Calculated properties

Q: What does vdW-DF2 give for a Sb-for-In substitution in indium niobate [P2/c, monoclinic] (substituted fraction x = 1/4)?
A: The calculated maximum gap around the Fermi energy is 1.720 eV and the calculated E_LUMO − E_HOMO is 1.720 eV.

Task: estimate the DFT-HSE06 result for a Sn-for-Tl substitution in Li₂AgTlCl₆ [R3, rhombohedral] (substituted fraction x = 1/4) (remark: doubtful: a missing or small moment may come from starting with too little spin, or none).
Answer: calculated maximum gap around the Fermi energy 2.430 eV and calculated E_LUMO − E_HOMO 0.000 eV

Task: estimate the DFT-PBEsol result for Sc₄Bi₄TeSe₃ [I4mm, tetragonal] (remark: doubtful: the cell and its end members may not have kept one structure).
Answer: ScBiTe–ScBiSe mixing energy (P4/nmm endmembers as reference) 14.56 meV/atom

Task: estimate the DFT-r2SCAN result for a Sn-for-Ti substitution (site 1 of 2) in ZrTi₂NbN₄ [P4mm, tetragonal] (substituted fraction x = 1/8).
Answer: unit-cell parameter a 3.129 Å, c 8.764 Å, mean dopant–neighbour distance over the 6 closest atoms 2.186 Å and relative change in mean atomic volume 1.886 %

Task: estimate the HSE12s result for the Co₂Ge₃O₈ (110) surface [C2/m, monoclinic] (14.7 Å thick film) (remark: doubtful: it includes the strain energy of another functional's geometry).
Answer: surface energy σ 1.23 J m⁻²

Task: estimate the DFT-PBEsol result for Al4B2N2As3P [P1].
Answer: max. Γ phonon freq. (computed cell) 888.3 cm^-1 and Al₂BNP₂–Al₂BNAs₂ mixing energy (Cm endmembers as reference) 0.003 meV/atom

Task: estimate the DFT-PBEsol result for the Pd₅Au (100) surface [C2/m, monoclinic] (11.3 Å thick film).
Answer: calculated band-gap energy 0.00 eV

Task: estimate the HSE06@PBE result for the monoclinic zirconia (001) surface (5.2 Å thick film).
Answer: EA 2.45 eV
In experiments on ZrO2 (phase not stated), the electron affinity is 2.5 eV.

Q: What does r2SCAN+rVV10 give for the lithium peroxide (001) surface [Pnma, orthorhombic] (15.4 Å thick film)?
A: The surface energy σ is 1.19 J m⁻².

Q: What does DFT-PBEsol give for the Y₅SiSe₄ (100) surface [I4/m, tetragonal] (18.1 Å thick film)?
A: The E_vac − EF is 2.79 eV.

Q: What does TASK give for FeAl₃Si₂ [Pbcn, orthorhombic]?
A: The average DOS within approximately ±0.4 eV of the Fermi level is 0.233 states/eV per atom.

Q: What does r2SCAN+D3(BJ) give for NbMn₂S₆ [C2/m, monoclinic]?
A: The calculated band-gap energy is 0.00 eV.

Q: What does DFT-PBEsol give for a Zn-for-Cu substitution in Hf₃Cu [P4/mmm, tetragonal] (substituted fraction x = 1/8)?
A: The average DOS within approximately ±0.4 eV of the Fermi level is 0.888 states/eV per atom.

Q: What does SevenNet-l3i5 (machine-learned potential) give for In substituting for Cd (site 2 of 6) in CdO [P3m1] (1 in 24)?
A: The energy of substitution is -1.22 eV.

Q: What does DFT-HSE06 give for the Mn₂CoAl₂B₂ (100) surface [Cmmm, orthorhombic] (7.1 Å thick film)?
A: The average DOS within approximately ±0.2 eV of the Fermi level is 0.200 states/eV per atom, the spin polarization P close to the Fermi level is 15.36 % and the largest atomic spin magnetic moment is 3.686 μ_B.

Q: What does DFT-r2SCAN give for a Bi-for-Si substitution (site 1 of 3) in Co₆HfZr₂Si₆ [I4/mmm, tetragonal] (4.17% Bi-doped)?
A: The unit-cell parameter a is 3.732 Å, the c is 28.99 Å, the mean dopant–neighbour distance over the 5 closest atoms is 2.466 Å and the relative change in mean atomic volume is 1.870 %.